DFT (LDA) predicts that a (001) film of LaRhAl2 (about 11 Å thick (on the ordered crystal's own axes)) has a mean density of states in a window of roughly ±0.2 eV centred on E_F of 0.651 states/eV per atom.
DFT-r2SCAN predicts that the (10-10) surface of Zr2NiZn3 (space group P63/mmc) (13.2 Å film) has a mean density of states in a window of roughly ±0.2 eV centred on E_F of 0.906 states/eV per atom.
LDA (VWN) predicts that the (110) Cu4ScZr3 surface (space group P4/mmm, tetragonal) (t_film = 11.3 Å) has a mean density of states in a window of roughly ±0.2 eV centred on E_F of 1.194 states/eV per atom.
DFT (LDA) predicts that the (110) Al2TiV surface (space group P4/mmm, tetragonal) (t_film = 3.8 Å) has a mean density of states in a window of roughly ±0.2 eV centred on E_F of 1.028 states/eV per atom, a spin polarization ratio near the Fermi energy of -39.21 % and a largest atomic spin magnetic moment of 0.535 μ_B.
rev-vdW-DF2 gives the (110) Mo2RuTi2 surface (space group I4/mmm, tetragonal) (t_film = 8.7 Å) a mean density of states in a window of roughly ±0.2 eV centred on E_F of 0.770 states/eV per atom.
DFT-r2SCAN predicts that the (100) surface of Mn2CoAl2B2 (space group Cmmm) (7.1 Å film) has a mean density of states in a window of roughly ±0.2 eV centred on E_F of 0.471 states/eV per atom, a spin polarization ratio near the Fermi energy of -11.63 % and a largest atomic spin magnetic moment of 3.324 μ_B.
HSEsol predicts that Hf4Se (space group I-42d, tetragonal) has a mean density of states in a window of roughly ±0.2 eV centred on E_F of 0.183 states/eV per atom.
DFT-HSE06 predicts that the (110) Au2Mg3Zn surface (space group P4/mmm, tetragonal) (t_film = 11.7 Å) has a mean density of states in a window of roughly ±0.2 eV centred on E_F of 0.274 states/eV per atom.